compound	space group	system	functional	remark	result
SnSi2O6	C2, no. 5	-	RPBE	-	theoretical band gap 3.65 eV
ordered Hf0.25Ti0.75N	R-3m, no. 166	+2% uniaxial strain along [0001]	GFN1-xTB (tight binding)	-	strain energy 3.288 meV per atom; uniaxial stress (tension positive) 5.554 GPa
RuPbO3S	Amm2, no. 38	-	PBEsol	-	lattice parameter a 3.428 Å; unit-cell parameter b 6.553 Å; lattice parameter c 7.759 Å; density 7.399 g/cm^3; mean nearest-neighbour distance 2.047 Å
PbCdPt	P4/nmm, no. 129	-	PBE	-	theoretical band gap 0.00 eV
NbTa2Si6	C222, no. 21	+1% biaxial strain in the (001) plane	r2SCAN	doubtful: the average over energy may be far from the value at the Fermi level itself, and can even change the other way	electronic density of states near the Fermi level (within about 0.2 eV) 0.335 states/eV per atom
LiAsO3 (lithium metaarsenate)	R-3c, no. 167	+1% biaxial strain in the (0001) plane	PBEsol	-	theoretical direct band gap 2.358 eV
NiCo4Ge10	I4/mmm, no. 139	-	r2SCAN	doubtful: it includes the strain energy of another functional's geometry	E_f -0.06 eV atom⁻¹
As2S3	-	sheet, +1% uniaxial strain in its plane, at right angles to a shortest lattice vector	PBEsol	-	transverse in-plane strain ε_trans -0.369 %